When a Si atom (bonded to 4 Si at 2.35 to 2.48 Å; 2.2 Å from the defect's centre; 7.6 Å into the Si from the interface) at a Si vacancy (charge -1; spin moment 1 μB; 8.8 Å into the Si from the interface) in a stack of (001)Si/SiO2 structure (model no. 3) is calculated with HSE06 ΔSCF (remark: atoms' shifts narrowly missed their lab check; one small model of the interface; the mean of any spin-split line; atoms move off their sites; the frozen core made Si's shifts 12% too large in test molecules), the ΔEB(Si 2p) relative to the same atom in the defect-free system is -0.47 eV.

We ran HSE06 ΔSCF on r2SCAN geometries on the V_O-Al_Si complex in low quartz (SiO2) (charge -1, atom: Si with 3 O at 1.66 to 1.67 Å and 1 Al at 2.51 Å, 1.4 Å from the defect) (remark: such values missed their lab check; the frozen core may make Si's shifts 10 to 20% too large) and found that its Si 2p core-level shift relative to the perfect crystal is -2.25 eV.